Crystal	Symmetry	Case	Method	Remark	Result
Ca₃Sb₂S₄Te₂	No. 12	neutral calcium vacancy (VCa) (site 1 of 2), supercell of 33 atoms	r2SCAN+D3(BJ)	-	average outward relaxation of the first-neighbor shell around the defect 0.135 Å; largest displacement magnitude among host-lattice atoms 0.189 Å
RhFeNb₆	No. 200	neutral iron-on-rhodium antisite (FeRh), supercell of 32 atoms	r2SCAN	-	average outward relaxation of the first-neighbor shell around the defect -0.033 Å; largest displacement magnitude among host-lattice atoms 0.034 Å
Sc₅Y₃N₈	No. 8	neutral scandium vacancy (VSc) (site 1 of 5), supercell of 32 atoms	r2SCAN	-	average outward relaxation of the first-neighbor shell around the defect 0.190 Å; largest displacement magnitude among host-lattice atoms 0.220 Å
Al6BAs7	R3m	neutral As vacancy (site 4 of 7), 56-atom cell	r2SCAN	-	average outward relaxation of the first-neighbor shell around the defect -0.209 Å; largest displacement magnitude among host-lattice atoms 0.421 Å
Cs2LiTlCl6	Fm-3m	neutral Cl vacancy, 30-atom cell	r2SCAN	-	average outward relaxation of the first-neighbor shell around the defect 0.125 Å; largest displacement magnitude among host-lattice atoms 0.302 Å
Y3As2Bi	P-3m1	neutral Bi-on-As antisite, 24-atom cell	r2SCAN	-	average outward relaxation of the first-neighbor shell around the defect 0.104 Å; largest displacement magnitude among host-lattice atoms 0.112 Å
Ca2Cu3Zn	Fmmm	neutral Zn vacancy, 36-atom cell	r2SCAN	-	average outward relaxation of the first-neighbor shell around the defect 0.067 Å; largest displacement magnitude among host-lattice atoms 0.069 Å
Sn₄Ge₉Si₃	No. 1	neutral silicon vacancy (VSi) (next to 3 Ge and 1 Sn), supercell of 32 atoms	r2SCAN	-	average outward relaxation of the first-neighbor shell around the defect -0.456 Å; largest displacement magnitude among host-lattice atoms 1.952 Å
AlAsSe₃	No. 12	neutral aluminum vacancy (VAl), supercell of 30 atoms	r2SCAN+D3(BJ)	-	average outward relaxation of the first-neighbor shell around the defect 0.266 Å; largest displacement magnitude among host-lattice atoms 0.812 Å
Zn₁₀Co₂Y	No. 12	neutral zinc vacancy (VZn) (14-fold site), supercell of 26 atoms	r2SCAN	-	average outward relaxation of the first-neighbor shell around the defect -0.015 Å; largest displacement magnitude among host-lattice atoms 0.102 Å
In₄S₃Se₃	No. 8	neutral indium vacancy (VIn) (site 1 of 4), supercell of 30 atoms	HSE06	-	average outward relaxation of the first-neighbor shell around the defect -0.445 Å; largest displacement magnitude among host-lattice atoms 1.942 Å
AlCu₂Ni	No. 119	neutral copper vacancy (VCu) (site 1 of 2), supercell of 32 atoms	r2SCAN	-	average outward relaxation of the first-neighbor shell around the defect -0.030 Å; largest displacement magnitude among host-lattice atoms 0.105 Å
Zn₃Mg₂S₂Te₃	No. 8	neutral tellurium vacancy (VTe) (site 2 of 3), supercell of 30 atoms	r2SCAN	-	average outward relaxation of the first-neighbor shell around the defect -0.325 Å; largest displacement magnitude among host-lattice atoms 0.550 Å
Zr5Ru6Al	Immm	neutral Zr vacancy (site 3 of 3), 24-atom cell	r2SCAN	-	average outward relaxation of the first-neighbor shell around the defect 0.083 Å; largest displacement magnitude among host-lattice atoms 0.145 Å
PdMoTiZr	No. 216	neutral titanium vacancy (VTi), supercell of 32 atoms	r2SCAN	-	average outward relaxation of the first-neighbor shell around the defect 0.024 Å; largest displacement magnitude among host-lattice atoms 0.051 Å
Rh₅Ta₄Mg	No. 123	neutral tantalum vacancy (VTa) (site 2 of 2), supercell of 40 atoms	r2SCAN	-	average outward relaxation of the first-neighbor shell around the defect -0.111 Å; largest displacement magnitude among host-lattice atoms 0.278 Å
Al₅GaPAs₅	No. 25	neutral arsenic vacancy (VAs) (site 4 of 5), supercell of 24 atoms	r2SCAN	-	average outward relaxation of the first-neighbor shell around the defect -0.146 Å; largest displacement magnitude among host-lattice atoms 0.882 Å
Ge3P4	P-43m	neutral P vacancy, 28-atom cell	r2SCAN	-	average outward relaxation of the first-neighbor shell around the defect -0.189 Å; largest displacement magnitude among host-lattice atoms 0.191 Å
Al₅RhTi	No. 123	neutral rhodium vacancy (VRh), supercell of 28 atoms	r2SCAN	-	average outward relaxation of the first-neighbor shell around the defect -0.070 Å; largest displacement magnitude among host-lattice atoms 0.071 Å
Ga₂Ni₉Mo	No. 123	neutral molybdenum-on-gallium antisite (MoGa), supercell of 48 atoms	r2SCAN	-	average outward relaxation of the first-neighbor shell around the defect -0.007 Å; largest displacement magnitude among host-lattice atoms 0.034 Å
PtSnS₃Te	No. 156	neutral tin vacancy (VSn), supercell of 24 atoms	rev-vdW-DF2	-	average outward relaxation of the first-neighbor shell around the defect -0.160 Å; largest displacement magnitude among host-lattice atoms 0.759 Å
ZnAgHf	No. 129	neutral silver-on-hafnium antisite (AgHf), supercell of 24 atoms	r2SCAN	-	average outward relaxation of the first-neighbor shell around the defect -0.038 Å; largest displacement magnitude among host-lattice atoms 0.160 Å
Zn₅MgSSe₅	No. 8	neutral zinc vacancy (VZn) (site 1 of 5), supercell of 36 atoms	r2SCAN	-	average outward relaxation of the first-neighbor shell around the defect -0.093 Å; largest displacement magnitude among host-lattice atoms 0.157 Å
WTi₃	No. 63	neutral tungsten vacancy (VW), supercell of 32 atoms	r2SCAN	doubtful: a label or description may not fit the structure that was computed	average outward relaxation of the first-neighbor shell around the defect -0.042 Å
Ga₂CaBaSi₂	No. 194	neutral gallium vacancy (VGa), supercell of 36 atoms	r2SCAN	-	average outward relaxation of the first-neighbor shell around the defect 0.003 Å; largest displacement magnitude among host-lattice atoms 0.233 Å
Ba3Ru2O7	I4/mmm	neutral Ba vacancy (12-fold site), 24-atom cell	r2SCAN	-	average outward relaxation of the first-neighbor shell around the defect 0.036 Å; largest displacement magnitude among host-lattice atoms 0.086 Å
NaYO2	C2/c	neutral Na vacancy (site 2 of 2), 32-atom cell	PBEsol	-	average outward relaxation of the first-neighbor shell around the defect 0.087 Å; largest displacement magnitude among host-lattice atoms 0.117 Å
Sn2Si6C5Ge3	Pm	neutral Ge-on-Sn antisite (next to 2 C), 32-atom cell	r2SCAN	-	average outward relaxation of the first-neighbor shell around the defect -0.153 Å; largest displacement magnitude among host-lattice atoms 0.190 Å
GaIn₃As₃Sb	No. 25	neutral antimony vacancy (VSb), supercell of 32 atoms	r2SCAN	-	average outward relaxation of the first-neighbor shell around the defect -0.311 Å; largest displacement magnitude among host-lattice atoms 0.659 Å
Bi₄Ag₃MgSr₂	No. 115	neutral silver vacancy (VAg) (4-fold site), supercell of 30 atoms	r2SCAN	-	average outward relaxation of the first-neighbor shell around the defect -0.158 Å; largest displacement magnitude among host-lattice atoms 0.191 Å
MnYMg₁₄	No. 187	neutral magnesium vacancy (VMg) (next to 10 Mg and 2 Y), supercell of 32 atoms	PBEsol	-	average outward relaxation of the first-neighbor shell around the defect 0.028 Å; largest displacement magnitude among host-lattice atoms 1.742 Å
SnZrScC	No. 164	neutral carbon vacancy (VC) (next to 6 Zr), supercell of 32 atoms	r2SCAN	-	average outward relaxation of the first-neighbor shell around the defect 0.074 Å; largest displacement magnitude among host-lattice atoms 0.076 Å